DFT results

formula & symmetry & system & method & remark & surface energy [J/m²] \\
\hline
FeCo2 & C2/m, monoclinic & (001)-oriented surface, 15.8 Å film & r2SCAN & doubtful: it includes the strain energy of another functional's geometry & 2.90 \\
Ru5Rh & Cm & (010) surface, 6.7 Å film & PET-OMat-S (machine-learned potential) & - & 3.13 \\
InAl2As3 & Cc, monoclinic & (010)-oriented surface, 12.3 Å film & PET-OMat-S (machine-learned potential) & - & 0.58 \\
Ti5MoCu2 & I4/mmm, tetragonal & (100)-oriented surface, 11.1 Å film & LDA & doubtful: it includes the strain energy of another functional's geometry & 2.21 \\